Calculated properties

## orthorhombic Ti4CoPd [Cmmm, No. 65]
PET-OMat-S (machine-learned potential) results
bulk modulus: 136 GPa

## monoclinic TiNiPt3 [Cm, No. 8]
GGA-PBEsol results
bulk modulus: 249 GPa

## rhombohedral YCd2PO6 [R-3, No. 148]
SevenNet-l3i5+D3(BJ) (machine-learned potential) results
bulk modulus: 188 GPa

## tetragonal ZrSnO4 [I41md, No. 109]
PET-OMAD-S (machine-learned potential) results
bulk modulus: 192 GPa